Computed values

r2SCAN+rVV10 run on MgZn₂As₂(0001) surface (P3̄m1, #164), against: InP finished: semilocal ionization energy = 4.29 eV, electron affinity χ from a semilocal functional = 3.80 eV
r2SCAN+rVV10 run on MgBe₂Te₃(100) surface (Cmc2₁, #36), against: water finished: semilocal ionization energy = 5.69 eV, electron affinity χ from a semilocal functional = 2.88 eV
r2SCAN+rVV10 run on HoY₃O₆(111) surface (Ia3̄, #206) (remark: 4f levels left out) finished: semilocal ionization energy = 6.25 eV, electron affinity χ from a semilocal functional = 1.73 eV
r2SCAN+rVV10 run on CuTaO₃(110) surface (C2/m, #12) finished: semilocal ionization energy = 6.01 eV, electron affinity χ from a semilocal functional = 4.20 eV
r2SCAN+rVV10 run on HoClF₂(210) surface (Pnma, #62) (remark: 4f levels left out) finished: semilocal ionization energy = 8.28 eV, electron affinity χ from a semilocal functional = 2.44 eV
r2SCAN+rVV10 run on InNb₃O₉(101̄) surface (C2/c, #15) (remark: from the mean of two faces 1.0 eV apart) finished: semilocal ionization energy = 8.26 eV, electron affinity χ from a semilocal functional = 4.17 eV
r2SCAN meta-GGA run on Li₂Cd₃O₄(0001) surface (R3̄m, #166), against: water finished: semilocal ionization energy = 3.87 eV, electron affinity χ from a semilocal functional = 2.76 eV
r2SCAN+rVV10 run on SrBi₂O₆(101̄1) surface (P3̄1m, #162) finished: semilocal ionization energy = 7.65 eV, electron affinity χ from a semilocal functional = 5.88 eV
r2SCAN+rVV10 run on Ag₂GeSeS₂(100) surface (Cmc2₁, #36), atoms: as cut finished: semilocal ionization energy = 5.04 eV, electron affinity χ from a semilocal functional = 4.14 eV
r2SCAN+rVV10 run on CdGaSbS(010) surface (Pca2₁, #29) finished: semilocal ionization energy = 5.03 eV, electron affinity χ from a semilocal functional = 4.01 eV
r2SCAN+rVV10 run on Ba3Sr4O7 (R-3m), (01-114) surface, atoms: as cut finished: semilocal ionization energy = 4.21 eV, electron affinity χ from a semilocal functional = 1.21 eV
r2SCAN+rVV10 run on Zn₂TeCl₃(102̄) surface (P2₁/c, #14), against: TiO2 finished: semilocal ionization energy = 7.14 eV, electron affinity χ from a semilocal functional = 4.35 eV
r2SCAN meta-GGA run on Mg3ZnS4 (P-43m), (110) surface (remark: from the mean of two faces 0.3 eV apart) finished: semilocal ionization energy = 6.71 eV, electron affinity χ from a semilocal functional = 3.13 eV
r2SCAN+rVV10 run on KBa4Sb3O (I4/mcm), (100) surface finished: semilocal ionization energy = 2.60 eV, electron affinity χ from a semilocal functional = 1.30 eV
r2SCAN meta-GGA run on MgZn4Te5 (I-4), (312) surface finished: semilocal ionization energy = 5.56 eV, electron affinity χ from a semilocal functional = 3.59 eV
r2SCAN+rVV10 run on pyrochlore Y2Ti2O7 (Fd-3m), (110) surface, atoms: as cut finished: semilocal ionization energy = 5.81 eV, electron affinity χ from a semilocal functional = 2.51 eV